Computed values

compound & space group & theory & result \\
\hline
Cd2OS & Pmc21 & HSE06 & calculated minimum direct band gap 1.30 eV; calculated density 5.56 g/cc; energy above the lowest-energy combination of other phases 46 meV/atom \\
W5Ge3 & I4/mcm & r2SCAN & formation energy 0.23 eV atom⁻¹ \\
ordered K0.5Li0.5F & I41/amd & HSE06 & formation energy -2.79 eV atom⁻¹ \\
AlFr3Cl6 & C2/m & r2SCAN+rVV10 & calculated density 4.51 g/cc \\
Al5Mo2Ti7 & R-3m & PBE & magnetic moment per atom 0.00 μ_B/atom \\
ScTmO3 & R32 & r2SCAN & calculated density 6.86 g/cc; energy above the lowest-energy combination of other phases 60 meV/atom \\
Ti3Rb4F13 & I-4 & r2SCAN+U & calculated Eg 1.79 eV \\
AuCuI2 & Cmme & r2SCAN+rVV10 & calculated density 7.37 g/cc; energy above the lowest-energy combination of other phases 44 meV/atom; cohesive energy Ec 2.81 eV atom⁻¹ \\
SnBr2 & C2/c & r2SCAN & magnetic moment per atom 0.00 μ_B/atom \\
VMnLiO4 & Cmcm & r2SCAN+U & smaller of the donor d-orbital contribution to the VBM and the acceptor d-orbital contribution to the CBM 52 % \\
OsRh2Na5O8 & C2/m & r2SCAN & max. atomic moment 1.35 Bohr magnetons; magnetization 0.00 T; magnetic energy difference ΔE = E_other − EFM (lowest-energy other order) -28 meV per magnetic atom \\
Cs2TlLuF6 & P21/c & r2SCAN & formation energy -3.34 eV atom⁻¹ \\